We ran r2SCAN+U shifted to the HSE06 gap on Li3Ca2MoO6 [C2/m] and found that its calculated absorption threshold measured from the band-gap energy is 0.22 eV, its photon energy at which the direct absorption coefficient reaches 10 μm⁻¹ is 4.01 eV, its 589 nm absorption coefficient due to k-conserving transitions is 1.3 per μm and its theoretical maximum power conversion efficiency of a 0.5 μm thick solar cell from direct absorption is 5.7 %.
When Ba4SbAsI2 [P2/m] is calculated with r2SCAN+rVV10 shifted to the HSE06 gap, the calculated absorption threshold measured from the band-gap energy is 0.16 eV, the photon energy at which the direct absorption coefficient reaches 10 μm⁻¹ is 2.36 eV, the 589 nm absorption coefficient due to k-conserving transitions is 8.2 per μm and the theoretical maximum power conversion efficiency of a 0.5 μm thick solar cell from direct absorption is 28.1 %.
When EuGa2As2O7 [R32] is calculated with r2SCAN shifted to the HSE06 gap, the calculated absorption threshold measured from the band-gap energy is 0.01 eV, the photon energy at which the direct absorption coefficient reaches 10 μm⁻¹ is 5.14 eV, the 589 nm absorption coefficient due to k-conserving transitions is 0.00 per μm and the theoretical maximum power conversion efficiency of a 0.5 μm thick solar cell from direct absorption is 8.2 %.
When Cs2SnBrCl3 [I4mm] is calculated with r2SCAN+rVV10 shifted to the HSE06 gap, the calculated absorption threshold measured from the band-gap energy is 0.00 eV, the photon energy at which the direct absorption coefficient reaches 10 μm⁻¹ is 2.62 eV, the 589 nm absorption coefficient due to k-conserving transitions is 9.2 per μm and the theoretical maximum power conversion efficiency of a 0.5 μm thick solar cell from direct absorption is 23.1 %.
We ran r2SCAN+rVV10 shifted to the HSE06 gap on Ca5In2As6 [Pbam] and found that its calculated absorption threshold measured from the band-gap energy is 0.53 eV, its photon energy at which the direct absorption coefficient reaches 10 μm⁻¹ is 2.11 eV, its 589 nm absorption coefficient due to k-conserving transitions is 10 per μm and its theoretical maximum power conversion efficiency of a 0.5 μm thick solar cell from direct absorption is 20.1 %.
When NaSbSeS [R3m] is calculated with r2SCAN shifted to the HSE06 gap, the calculated absorption threshold measured from the band-gap energy is 0.49 eV, the photon energy at which the direct absorption coefficient reaches 10 μm⁻¹ is 2.14 eV, the 589 nm absorption coefficient due to k-conserving transitions is 9.5 per μm and the theoretical maximum power conversion efficiency of a 0.5 μm thick solar cell from direct absorption is 19.4 %.
When GdY3S6 [P2_1/m] is calculated with r2SCAN shifted to the HSE06 gap, the calculated absorption threshold measured from the band-gap energy is 0.73 eV, the photon energy at which the direct absorption coefficient reaches 10 μm⁻¹ is 3.53 eV, the 589 nm absorption coefficient due to k-conserving transitions is 0.018 per μm and the theoretical maximum power conversion efficiency of a 0.5 μm thick solar cell from direct absorption is 8.7 %.
We ran r2SCAN+rVV10 shifted to the HSE06 gap on Ba4SiBr4 [C2/m] and found that its calculated absorption threshold measured from the band-gap energy is 0.10 eV, its photon energy at which the direct absorption coefficient reaches 10 μm⁻¹ is 1.72 eV, its 589 nm absorption coefficient due to k-conserving transitions is 27 per μm and its theoretical maximum power conversion efficiency of a 0.5 μm thick solar cell from direct absorption is 28.1 %.
When Li2GeSiSe4 [Pmn21] is calculated with r2SCAN shifted to the HSE06 gap, the calculated absorption threshold measured from the band-gap energy is 0.36 eV, the photon energy at which the direct absorption coefficient reaches 10 μm⁻¹ is 2.41 eV, the 589 nm absorption coefficient due to k-conserving transitions is 0.00 per μm and the theoretical maximum power conversion efficiency of a 0.5 μm thick solar cell from direct absorption is 12.7 %.
When Cs2SnAs2Se9 [P2_1] is calculated with r2SCAN+rVV10 shifted to the HSE06 gap, the calculated absorption threshold measured from the band-gap energy is 0.32 eV, the photon energy at which the direct absorption coefficient reaches 10 μm⁻¹ is 2.60 eV, the 589 nm absorption coefficient due to k-conserving transitions is 4.7 per μm and the theoretical maximum power conversion efficiency of a 0.5 μm thick solar cell from direct absorption is 22.4 %.
We ran r2SCAN+rVV10 shifted to the HSE06 gap on C11H9N5O8 [Cc] and found that its calculated absorption threshold measured from the band-gap energy is 0.02 eV, its photon energy at which the direct absorption coefficient reaches 10 μm⁻¹ is 3.30 eV, its 589 nm absorption coefficient due to k-conserving transitions is 0.00 per μm and its theoretical maximum power conversion efficiency of a 0.5 μm thick solar cell from direct absorption is 8.9 %.
We ran r2SCAN+U shifted to the HSE06 gap on Sr3Ti2MoO9 [C2/m] and found that its calculated absorption threshold measured from the band-gap energy is 1.42 eV, its photon energy at which the direct absorption coefficient reaches 10 μm⁻¹ is 2.17 eV, its 589 nm absorption coefficient due to k-conserving transitions is 2.5 per μm and its theoretical maximum power conversion efficiency of a 0.5 μm thick solar cell from direct absorption is 6.1 %.
When NaAuNpTe3 [Cmcm] is calculated with r2SCAN+rVV10 shifted to the HSE06 gap, the calculated absorption threshold measured from the band-gap energy is 0.58 eV, the photon energy at which the direct absorption coefficient reaches 10 μm⁻¹ is 1.49 eV, the 589 nm absorption coefficient due to k-conserving transitions is 18 per μm and the theoretical maximum power conversion efficiency of a 0.5 μm thick solar cell from direct absorption is 16.3 %.
We ran r2SCAN+rVV10 shifted to the HSE06 gap on Hg2As3Cl [C2/c] and found that its calculated absorption threshold measured from the band-gap energy is 0.41 eV, its photon energy at which the direct absorption coefficient reaches 10 μm⁻¹ is 2.07 eV, its 589 nm absorption coefficient due to k-conserving transitions is 12 per μm and its theoretical maximum power conversion efficiency of a 0.5 μm thick solar cell from direct absorption is 17.9 %.
When KTeS3 [P-1] is calculated with r2SCAN+rVV10 shifted to the HSE06 gap, the calculated absorption threshold measured from the band-gap energy is 0.25 eV, the photon energy at which the direct absorption coefficient reaches 10 μm⁻¹ is 2.92 eV, the 589 nm absorption coefficient due to k-conserving transitions is 0.00 per μm and the theoretical maximum power conversion efficiency of a 0.5 μm thick solar cell from direct absorption is 14.4 %.
When Hg2Sn3S8 [C2/m] is calculated with r2SCAN+rVV10 shifted to the HSE06 gap, the calculated absorption threshold measured from the band-gap energy is 0.36 eV, the photon energy at which the direct absorption coefficient reaches 10 μm⁻¹ is 2.92 eV, the 589 nm absorption coefficient due to k-conserving transitions is 2.3 per μm and the theoretical maximum power conversion efficiency of a 0.5 μm thick solar cell from direct absorption is 21.2 %.